Computed values

Within r2SCAN meta-GGA, a nanosheet of PbI2 (lead diiodide) (+1% in-plane biaxial strain) is found to have an E_vac − E_VBM of 6.7 eV.
hexagonal ordered In0.25Al0.75Se (space group P63mc) was studied in SCAN, where its calculated VBM–CBM gap equals 1.4 eV.
tetragonal Cs2ScBr5 (space group P4/mmm) (same cell size and shape as Cs2ScCl5) was studied in r2SCAN meta-GGA, where its isotropic shear modulus μ (Hill approximation) equals 10.97 GPa, its E_VRH equals 28.57 GPa, its stiffness matrix element C11 equals 38.94 GPa, its stiffness matrix element C12 equals 7.29 GPa and its stiffness matrix element C13 equals 15.13 GPa.
zinc-blende manganese monotelluride (under biaxial strain of -0.75% in the (111) plane) was studied in HSE06 hybrid DFT (remark: doubtful), where its calculated VBM–CBM gap equals 1.2 eV. Measurements on MnTe (zincblende, F-43m) find a band gap of 3.2 eV (film).
orthorhombic HfGe2 (hafnium digermanide) (space group Cmcm) (+1.5% axial strain in the [100] direction) was studied in DFT (PBEsol), where its DOS within ~0.2 eV of E_F equals 0.275 states/eV per atom, its E_strained − E_unstrained equals 1.738 meV per atom and its uniaxial stress (+ tensile, − compressive) equals 2.308 GPa.
monoclinic In3Na2TiO6 (space group C2/m) was studied in HSE06 hybrid DFT (remark: doubtful: the result may have an error that comes from the set-up or the analysis), where its largest on-site spin moment equals 0.506 μB.
Within r²SCAN+D3(BJ), triclinic C12H16Cl4N2O6Pt (space group P-1) (external pressure of 8 GPa) (remark: doubtful) is found to have a reciprocal of the direction-averaged inverse hole effective mass of 2.006 m0.
Within ωB97X, Rb5CuBiAs (space group R3m) is found to have a calculated VBM–CBM gap of 4.4 eV.
Within HSE06@PBE, monoclinic GeSi13 (space group Cm) (external pressure of 1.5 GPa) is found to have a calculated VBM–CBM gap of 1.1 eV.
Within OFR2, cubic Zr6AgSn (space group Pm-3) is found to have an average volume per atom of 21 A^3/atom.
rhombohedral Ag3HfF7 (space group R3m) was studied in BEEF-vdW, where its threshold energy for strong absorption (10 per micrometer) equals 3.219 eV, its reflectance (589 nm) equals 9.493 %, its RI at 589 nm equals 1.887, its 589 nm extinction coefficient equals 0.075, its RI at 193 nm equals 1.808 and its 193 nm extinction coefficient equals 0.412.
tetragonal ZnSc2GeN4 (space group I-42m) (same cell size and shape as ZnIn2GeN4) was studied in DFT (PBEsol), where its mean NN distance equals 1.977 Å and its average Sc-site bond length (4 nearest neighbors) equals 2.093 Å.
tetragonal Nb7Ge (space group I4/mmm) was studied in AM05, where its DOS within ~0.2 eV of E_F equals 1.150 states/eV per atom.
Within PET-OMat-S (machine-learned potential), orthorhombic GaInPAs (space group Pmm2) (external pressure of 2 GPa) is found to have an average volume per atom of 24 A^3/atom.
monoclinic C6H6N2OTe2 (space group P21) was studied in rVV10 (remark: doubtful), where its reciprocal of the direction-averaged inverse hole effective mass equals 1.986 m0.
rhombohedral CdAl4Sb4O (space group R3m) was studied in HSE06 hybrid DFT, where its electron effective mass equals 0.11 m0.